Simulation summary

Calculations on the reaction MoO2Br* + H2 → MoHOBr(OH)* on amorphous Si₃N₄ (4.3 NH₂ and 4.3 NH per nm²) with MoO₂Br₂ chemisorbed at a surface N-H site as N-MoO₂Br* after loss of HBr (lateral cell area 1.16 nm², under 10 Pa of gas) with transition-state theory on r²SCAN+rVV10 (remark: not checked against measurements; a lower path may exist; its edge-sharing tetrahedra may be unusually reactive; one patch of a glass that a learned potential made; the precursor's own reaction is doubtful; the product can fall back, so it assumes a further step that takes 1 s; the slab has a lower form; with estimated vibrations) yield a log10 of the net rate per site in s⁻¹, ignoring competing reactions (150 °C) of -21.1, a log10 of the net rate per site in s⁻¹, ignoring competing reactions (250 °C) of -19.1, a log10 of the net rate per site in s⁻¹, ignoring competing reactions (350 °C) of -17.9 and a log10 of the net rate per site in s⁻¹, ignoring competing reactions (450 °C) of -17.1.
Calculations on CH₃NH₂(ads) → CH₂NH₂(ads) + H(ads) on HfN(100) with mixed Hf/N termination with rev-vdW-DF2 (remark: the program warned about an electronic state) yield a C-H distance in the transition state (breaking bond) of 1.58 Å, a magnitude of the transition state's imaginary frequency (rigid slab) of 1149 cm-1, a net Bader charge on the adsorbate in the transition state of -0.59 e and a zero-point correction to the forward barrier of -0.19 eV.
With ωB97M-V/SMD//B3LYP-D4, we obtain for the formation of InF₂(OH)(H₂O) and In(OH)₃(H₂O) from HF and In(OH)₂(OInF(OH)(H₂O))(H₂O) in aqueous solution (pure water as a continuum only, non-dissociated solutes at 1 mol/L) (remark: checked against only a few measurements; the continuum hydrates HF too weakly) a Gibbs energy of reaction at 25 °C of -1.0 kJ/mol and an electronic energy of reaction of 25.1 kJ/mol.
With binary-encounter-Bethe (BEB) theory on Hartree-Fock orbitals with an ωB97M-V threshold, we obtain for gaseous AsMe2Ph (name: dimethyl(phenyl)arsine) (remark: not checked against measurements) a total electron-impact ionization cross section at 70 eV of 22.9 Å², a total electron-impact ionization cross section at 100 eV of 21.9 Å², a total electron-impact ionization cross section at 200 eV of 17.0 Å², a total electron-impact ionization cross section at 500 eV of 9.81 Å² and a total electron-impact ionization cross section at 1000 eV of 5.91 Å².
With HSE06 ΔSCF, we obtain for a Ge atom (bonded to 3 O at 1.74 to 1.76 Å and 1 Ge at 2.48 Å; 1.6 Å into the amorphous GeO2 from the interface) in a stack of (111)Ge/GeO₂ structure (remark: atoms' shifts narrowly missed their lab check; one small model of the interface; includes this model's interface dipole) a core-level Ge 2p binding-energy shift (relative to the mean line inside the Ge) of 1.35 eV.
With r²SCAN+rVV10, we obtain for wurtzite Al0.75Sc0.25N with Ga on 8.33% of the cation sites ((0001) film at -3% biaxial strain, one quasi-random Al32Sc12Ga4N48 cell) a density of 3.723 g/cm³, an effective polar phonon frequency (perpendicular to c) of 647 cm-1 and an effective polar phonon frequency (along c) of 573 cm-1.
Calculations on Mo on Ge's site in α-quartz GeO2 (space group P3121) with DFT-HSE06 yield an emission width at 300 K (electron capture at charge +2) of 0.83 eV.
With r²SCAN-D4//ωB97X-D3(BJ), we obtain for gaseous CF3CN (name: trifluoroacetonitrile) (remark: not checked against measurements) an anion vertical detachment energy of 1.34 eV.
With DFT-r2SCAN, we obtain for the (S_O–B_Si) defect complex in α-quartz silicon(IV) oxide (charge +2, C1 symmetry, atom: the defect's B, with 3 O as neighbours) an on-site force constant (stiffest axis, with all other atoms held) of 64.1 eV/Å², an on-site force constant (middle axis, with all other atoms held) of 28.0 eV/Å² and an on-site force constant (softest axis, with all other atoms held) of 13.0 eV/Å².
Calculations on gaseous CaI2 (name: calcium diiodide) with PBE0-D3(BJ)//ωB97X-D3(BJ) (remark: not checked against measurements; probably a little low, as the bonds to iodine come out too short) yield a vertical electron affinity of 1.06 eV and an anion vertical detachment energy of 1.49 eV.
Calculations on gaseous Ta(NMe2)⁻ (quartet, anion of: (dimethylamido)tantalum) with ωB97X-D3(BJ) yield a Hirshfeld charge on the Ta atom of -0.61 e, a Hirshfeld charge on the dimethylamido ligand of -0.39 e, a Hirshfeld spin population on the Ta atom of 2.90 and a Hirshfeld spin population on the dimethylamido ligand of 0.10.
Calculations on the Ti_Mg defect in MgZn₇Se₈ (space group No. 216) (alloy with an ordered atomic arrangement) with DFT-HSE06 (remark: this method missed its lab check on levels) yield a zero phonon line (hole capture at charge 0) of 1.52 eV, a relaxation energy (hole capture at charge 0) of 0.27 eV, a mean phonon energy (hole capture at charge 0) of 25 meV, a lower bound on the Huang Rhys factor (hole capture at charge 0) of 10.7, a classical barrier to nonradiative capture (hole capture at charge 0) of 1.44 eV and an emission peak if radiative (hole capture at charge 0) of 1.25 eV.
Calculations on the RhF₆/SiH₂I₂ thermal ALD process for RhSi on Si-terminated RhSi(011) (MnP type, b < a < c setting) (doses: 10 Pa for 2 s then 100 Pa for 10 s, with 5 s purges) with a mean-field microkinetic model on optB88-vdW//rev-vdW-DF2 (worse than guessing on published processes) (remark: this model missed its lab check; some by-products' volatility is assumed; saturation is unsure, as dense layers rebuild the surface; self-limited growth, off the film's composition) yield a net Rh growth per cycle (300 °C) of 1.9 atoms/nm² and a net Si growth per cycle (300 °C) of 0.00 atoms/nm².
Calculations on platinic iodide (space group No. 61) with optB88-vdW//rev-vdW-DF2 (remark: not checked against measurements) yield a harmonic enthalpy of formation at 298 K (from solid Pt and I2 gas at 1 bar) of -0.488 eV/atom.
Calculations on interstitial O in amorphous InGaZnO4 of low density (5.24 g/cm³) (at a site where it rests at charge 0 as a peroxide ion, with O bonded to In at 2.18 Å, In at 2.21 Å, and O bonded to Ga at 1.96 Å, In at 2.22 Å) with HISS (remark: a learned potential made the glass; not checked against measurements, and a related check on crystals missed; a single hole may be bound too weakly; one site in one model; a lower form of another sort isn't counted) yield an effective correlation energy U of -1.46 eV.
Calculations on the gas-phase dissociation InMe3(py) → InMe2(py) + CH3 (py: pyridine) with ωB97M-V//ωB97X-D3(BJ) (remark: not checked against measurements) yield a bond dissociation energy at 0 K of 2.86 eV.